Computed values

We ran RPBE-D3//r²SCAN+rVV10 on hexafluoroacetylacetone (enol) adsorbed on bare Cu2O(111) (coverage 0.81 per nm², intact) (remark: not checked against measurements; at best metastable, as a reacted form is lower in r2SCAN+rVV10) and found that its adsorption energy (negative if bound) is -0.75 eV. When H2 adsorbed on Ru(0001), with a quarter layer of O in hcp hollows (2×2) (coverage 0.99 per nm², intact) is calculated with RPBE (remark: not checked against measurements; partly dissociated, with a bond stretched by over 18%), the adsorption energy (negative if bound) is -0.29 eV. When the reaction C2H4* → CH2CH* + H* on Al-terminated γ-TiAl(110) is calculated with rev-vdW-DF2 (remark: not checked against measurements), the reaction energy (each species adsorbed separately) is -0.73 eV. We ran r2SCAN on ZrO₂ (Pca2₁) doped with Ge at 6.25% of the cation sublattice ((001) film at -2% biaxial strain, one quasi-random Zr30Ge2O64 cell, single domain, axis 1 the long one and 3 along the polarization as counted from fluorite) (remark: not checked against measurements) and found that its elastic constant C11 is 378 GPa, its elastic constant C22 is 386 GPa, its elastic constant C33 is 412 GPa, its elastic constant C23 is 146 GPa, its elastic constant C13 is 115 GPa and its elastic constant C12 is 165 GPa. We ran r²SCAN+rVV10 on a Pca2_1 ZrO₂ (110) slab in vacuum (8 cation layers) (polar axis c, with 3 HF taken up on each face per 37 Å² cell) (remark: the same calculation in HSE06 missed its lab check; sensitive to the arrangement of H; the k-mesh can miss a band edge) and found that its ionisation energy (from the bulk band edge, mean of both faces) is 7.87 eV. We ran r²SCAN+rVV10 on the etch step (*Ge)(*GeF)(*Si)SiF + HF(g) → (*Ge)(*Si)SiF2 + *GeHF (HF breaking the Si-Ge dimer bond) on Si0.5Ge0.5(100)-(2×1), with one F on each dimer atom (at a site where one Si atom starts bonded to F at 1.59, Si at 2.36, Ge at 2.39, Ge at 2.47 Å, 1.22 nm² cell) (remark: not checked against measurements; one random arrangement of the alloy) and found that its adsorption energy before reaction (negative if bound) is -0.50 eV and its reaction energy (from the separated reactants to the product) is -1.78 eV. We ran r²SCAN+rVV10 on Hf₀.₅Zr₀.₅O₂ (polar orthorhombic Pca2₁) doped with Mg on 3.12% of the cation sublattice and charge-balanced by vacancies on 1.56% of O sites (stress-free, one quasi-random Zr16Hf15MgO63 cell, uniform polarization reversal through the tetragonal structure) and found that its mean travel of the anions relative to the cations is 0.538 Å and its effective charge of an anion over its travel is -1.96 e. When InMe3 adsorbed on hydroxylated hexagonal La2O3(0001), with 10.0 OH per nm² (coverage 0.83 per nm², intact) is calculated with r²SCAN+rVV10 (remark: not checked against measurements; one of several forms of this termination; the surface is metastable, as it has a lower form; a bond of the surface opens), the adsorption energy (negative if bound) is -1.61 eV. When the gas-phase conversion of IrCl(CO)₃ to Ir(HCOO)(CO)₃ via protonolysis by HCOOH with release of HCl is calculated with collision-limit rate theory on CCSD(T)//ωB97X-D3(BJ) (remark: the same calculation in ωB97M-V missed its lab check on rates; no saddle was found, and the real rate may be far lower; a second search found a slower path, over a saddle), the log10 of an upper bound on the rate constant in cm³ molecule⁻¹ s⁻¹ (100 °C, high-pressure limit) is -16.5, the log10 of an upper bound on the rate constant in cm³ molecule⁻¹ s⁻¹ (200 °C, high-pressure limit) is -15.2, the log10 of an upper bound on the rate constant in cm³ molecule⁻¹ s⁻¹ (300 °C, high-pressure limit) is -14.4 and the log10 of an upper bound on the rate constant in cm³ molecule⁻¹ s⁻¹ (400 °C, high-pressure limit) is -13.8. When cyclo[CH(SiCl₃)CHCHCHCH]* → cyclo[CH(SiCl₂)CHCHCHCH]* + Cl* on the Si-terminated (111) surface of NiSi₂ is calculated with optB88-vdW//rev-vdW-DF2 (remark: the same calculation in rev-vdW-DF2 missed its lab check), the activation barrier from the adsorbed reactant is 1.36 eV and the energy of the transition state relative to the gas-phase reactant is -0.21 eV. When a surface Mo atom (bonded to O and 10 Mo, and to N of the adsorbate; 0.9 Å below the adsorbate-free surface's top heavy atom; one of 2 alike) beside the adsorbed product of the step Ti(NMe2)4 → Ti(NMe2)3* + NMe2* on O(2×1)/Mo(110) with threefold-hollow adsorption at θ_O = 0.5 (coverage 0.89 per nm²) is calculated with r²SCAN on r²SCAN+rVV10 geometries (remark: the product may have lower forms), the Bader charge of Mo (ground state) is 0.48 e, the Bader charge of Mo (with the core hole, counting its charge) is 0.04 e and the range of the initial-state Mo 3d5/2 shifts over the like atoms (highest less lowest) is 0.08 eV. When L12 Ir₃Sc (Pm3̄m, cubic) is calculated with RPBE + Boltzmann transport (remark: the same calculation in r2SCAN missed its lab check; the mean free path is too short for Boltzmann transport to be reliable), the phonon-limited resistivity at 295 K is 23.0 μΩ cm, the phonon-limited resistivity at 373 K is 28.8 μΩ cm and the phonon-limited resistivity at 673 K is 48.9 μΩ cm. When O_Ni in NiAl(110) (Al/Ni-terminated, site depth 0.2 Å) (O relaxes off the site) is calculated with rev-vdW-DF2 (remark: metastable, as the impurity lies lower away from the site), the height of O above the clean surface's top atoms is 0.07 Å, the displacement of O from the lattice site is 1.29 Å, the distance from O to the nearest Al is 1.93 Å, the distance from O to the nearest Ni is 1.98 Å, the Bader charge of O is -1.59 e and the largest displacement of a host atom is 0.35 Å. When the gas-phase dissociative electron attachment e⁻ + AlF3(C2H4) → AlF2(C2H4) + F⁻ is calculated with CCSD(T)//ωB97X-D3(BJ) (remark: not checked against measurements), the thermochemical threshold energy at 0 K is 3.02 eV. When the product complex of the gas-phase ligand exchange Ru(Me-amd)2(CO)2 + AlH3 → RuH(Me-amd)(CO)2 + AlH2(Me-amd) (singlet; Me-amd: N,N'-dimethylacetamidinate) is calculated with ωB97X-D3(BJ), the Al-N distance (bond that the reaction forms) is 1.95 Å and the Al-N Mayer bond order (bond that the reaction forms) is 0.59. We ran PBE0-D3(BJ) on the gas-phase reaction AuMe(PH3) → AuMe + PH3 (remark: this method missed its lab check) and found that its bond dissociation enthalpy at 298 K is 148.2 kJ/mol and its reaction entropy at 298 K and 1 bar is 135 J/(mol K).